When ZnNi₂Nb (Fm3̄m) is calculated with DFT (r2SCAN) (remark: metallic, and in good metals electrons carry most of the heat), the ratio of bulk modulus to shear modulus is 3.77, the longitudinal sound velocity is 5.48 km s⁻¹, the shear sound velocity is 2.42 km s⁻¹, the mean sound velocity vm is 2.74 km s⁻¹, the Debye temperature θD is 347 K and the minimum lattice thermal conductivity κ_min is 1.0 W m-1 K-1.

When BiRh₂Y₅ (I4/mcm) is calculated with DFT (r2SCAN) (remark: metallic, and in good metals electrons carry most of the heat), the ratio of bulk modulus to shear modulus is 3.29, the longitudinal sound velocity is 3.51 km s⁻¹, the shear sound velocity is 1.64 km s⁻¹, the mean sound velocity vm is 1.84 km s⁻¹, the Debye temperature θD is 185 K and the minimum lattice thermal conductivity κ_min is 0.43 W m-1 K-1.

When IrRhTaMg (I4̄m2) is calculated with DFT (r2SCAN) (remark: metallic, and in good metals electrons carry most of the heat), the ratio of bulk modulus to shear modulus is 2.22, the longitudinal sound velocity is 5.12 km s⁻¹, the shear sound velocity is 2.72 km s⁻¹, the mean sound velocity vm is 3.04 km s⁻¹, the Debye temperature θD is 364 K and the minimum lattice thermal conductivity κ_min is 0.95 W m-1 K-1.

We ran DFT (r2SCAN) on Ag2MgGaF7 (Imma) and found that its ratio of bulk modulus to shear modulus is 2.70, its longitudinal sound velocity is 4.89 km s⁻¹, its shear sound velocity is 2.43 km s⁻¹, its mean sound velocity vm is 2.73 km s⁻¹, its Debye temperature θD is 347 K and its minimum lattice thermal conductivity κ_min is 0.99 W m-1 K-1.